First-principles data

Crystal & Space group & Case & Method & Remark & Result \\
\hline
CuO$_2$ (copper dioxide) & R-3m & 2D sheet, 4 layers & LDA & - & DOS within ~0.2 eV of E$_F$ 1.067 states/eV per atom \\
InLaPdPt & P-6m2 & - & SCAN+rVV10 & - & DOS within ~0.2 eV of E$_F$ 0.466 states/eV per atom \\
Ba$_2$Zn & - & (110)-oriented slab, about 12 Å thick, with Sr for the outermost Ba & r2SCAN & - & DOS within ~0.2 eV of E$_F$ 0.955 states/eV per atom \\
B1 thulium monoantimonide(001) slab & - & 12.2 Å film & PBEsol+U+SOC & doubtful: the run may have ended in a false, metastable or unconverged electronic or spin state & DOS within ~0.2 eV of E$_F$ 1.354 states/eV per atom; highest spin magnetic moment among all atomic sites 1.737 μB; highest atom-resolved orbital moment m$_L$ in absolute value 3.054 μB \\
Ag$_5$Se$_4$Sr & Immm & - & HSE06 & - & DOS within ~0.2 eV of E$_F$ 0.389 states/eV per atom \\
CoCu$_4$Pt & P-3m1 & - & r²SCAN+rVV10 & - & DOS within ~0.2 eV of E$_F$ 0.447 states/eV per atom; spin polarisation near the Fermi level -31.77 %; highest spin magnetic moment among all atomic sites 2.010 μB \\
N$_4$ScZr$_4$ & I4/m & - & TASK & - & DOS within ~0.2 eV of E$_F$ 0.337 states/eV per atom \\
RuW$_8$ & I4/mmm & - & PBEsol & - & DOS within ~0.2 eV of E$_F$ 0.804 states/eV per atom; shear modulus (VRH average) 136.3 GPa; polycrystalline Young's modulus (Hill) 358.2 GPa; C11 504.8 GPa; C12 219.3 GPa; C13 234.2 GPa \\